First-principles data

At the WC level, gallium arsenide shows a m_e* of 0.02 m0. Experimentally, it has an electron mass of 0.067 m_e (zinc blende, 0 K).

According to mBJ, ZnSiN2 in R-3m has a m_e* of 0.46 m0.

According to DFT (LDA), 3C-SiC in F-43m (+0.8% uniaxial strain along [110]) (remark: doubtful: differences from other cells or methods may come from unequal k-meshes, smearings or other settings) has a m_e* of 0.30 m0. When unstrained SiC (3C, F-43m) is measured, the electron mass is 0.32 m_e (conductivity).

According to DFT-PBEsol, cassiterite (tin dioxide) (at 8 GPa) has a m_e* of 0.20 m0. When SnO2 (P42/mnm) at ambient pressure is measured, the electron mass is 0.3 m_e (density-of-states).

At the DFT (LDA) level, calcite-type sodium nitrate shows a m_e* of 2.51 m0.

At the DFT-PBE level, zinc-blende ZnO (biaxial ε_∥ = -2%, (001) plane) shows a m_e* of 0.13 m0. As measured, unstrained ZnO (phase not stated) has an electron mass of 0.24 m_e (single crystal, bare mass, above LO phonon frequency, Faraday effect).

At the DFT (r2SCAN) level, rock-salt strontium sulfide (+1.5% biaxial strain parallel to (001), zero out-of-plane strain) (remark: doubtful) shows a m_e* of 0.43 m0.

At the DFT (r2SCAN) level, scheelite-type BaMoO4 in I41/a (remark: doubtful) shows a m_e* of 2.60 m0.